At the r²SCAN level, an O atom (bonded to 3 In; 3.08 Å from the defect) at interstitial H (charge +1; as a hydroxyl; nearest metals In at 2.6 Å, Ga at 2.6 Å, In at 2.8 Å, In at 3.1 Å and In at 3.1 Å) in amorphous 3:2:1 indium-gallium-zinc oxide (remark: not checked against measurements; a learned potential made the glass; includes a lasting rearrangement of the glass; without the cell's charged background, about 0.2 eV higher per unit of positive charge; with the core hole its sign may differ) shows an initial-state contribution to the O 1s binding energy shift from the average over O atoms in the defect-free film of -0.42 eV and an O 1s BE shift (initial state only, same atom, defective minus pristine) of 0.05 eV.

At the HSE06 on r²SCAN geometries level, an H atom (neighbours In at 1.88 Å (which has 5 O), In at 1.89 Å (4 O); nearest O at 2.45 and 2.60 Å) at an O vacancy holding one H (charge -1; as H on metal; the missing O was bonded to 3 In and 1 Ga; nearest metals Ga at 1.6 Å, In at 2.2 Å, In at 2.4 Å, In at 2.5 Å and Ga at 3.4 Å) in amorphous 2:1:2 indium-gallium-zinc oxide (remark: such values missed their lab check, which had only other elements; a learned potential made the glass; the structure isn't a minimum in HSE06; it may ionize in a larger cell; metals trap two of the electrons, and in HSE06 such forms are almost never as stable as charge +1) shows a ²H C_Q of 0.076 MHz and an electric field gradient asymmetry parameter of 0.12.

According to r²SCAN+rVV10, the etch step (*Si)GeF3 + F2(g) → *SiF + GeF4(g) (F2 breaking the last Ge-Si back bond; once the site has reacted with 2 F2; Ge in place of the reacting Si atom) on Si(100)-(2×1), with one F on each dimer atom (1.18 nm² cell) has a ZPE correction to E_ads before reaction of 0.02 eV and a ΔZPE of reaction (separated reactants → separated products) of 0.05 eV.

According to r²SCAN, the point defect O_i in monoclinic HfO2 (charge +2) has a net Bader charge of one oxygen atom located 0.0 Å from the centre of the defect of -0.15 e, an average partial charge from Bader analysis of 2 oxygen atoms 1.5 Å away from the defect center of -0.70 e, a net Bader charge of one hafnium atom located 2.3 Å from the centre of the defect of 2.62 e, an average partial charge from Bader analysis of 2 oxygen atoms 2.4 Å away from the defect center of -1.27 e, a net Bader charge of one hafnium atom located 2.6 Å from the centre of the defect of 2.67 e and a net Bader charge of one oxygen atom located 2.6 Å from the centre of the defect of -1.34 e.